TS for the abstraction WOF₄ + GeH₃ → WOF₃ + GeH₃F in the gas phase, doublet path; ωB97X-D3(BJ); W···F separation in the bond undergoing cleavage: 1.89 Å; W–F Mayer BO (bond being broken): 0.85; distance between the Ge and F atoms of the bond being made: 2.63 Å; Mayer bond order of the forming Ge-F bond: 0.10
abstraction reaction WOF₄ + GeH₃ → WOF₃ + GeH₃F in the gas phase; ωB97X-D3(BJ); length of the first reactant's tungsten–fluorine bond undergoing reaction: 1.85 Å; W–F Mayer bond order in the first reactant (reacting bond): 1.02; q(W) (Hirshfeld, reactant 1): 1.01 e
product-side complex along the gas-phase abstraction path from WF₆ + GeH₃ to WF₅ + GeH₃F, doublet; ωB97X-D3(BJ); distance between the W and F atoms whose bond is broken in the reaction: 2.16 Å; W-F Mayer bond order (bond broken by the reaction): 0.31; germanium–fluorine distance for the bond that the reaction forms: 1.83 Å; Ge–F Mayer BO (bond made in the reaction): 0.63
the gas-phase ligand exchange WF6 + In(CH3)3 → W(CH3)F5 + In(CH3)2F; ωB97X-D3(BJ); length of the first reactant's tungsten–fluorine bond undergoing reaction: 1.84 Å; W–F Mayer bond order in the first reactant (reacting bond): 1.09; q(W) (Hirshfeld, reactant 1): 0.99 e; reacting In-C bond distance in reactant 2: 2.15 Å; In–C Mayer bond order in the second reactant (reacting bond): 1.03; Hirshfeld charge of the indium atom in the second reactant: 0.60 e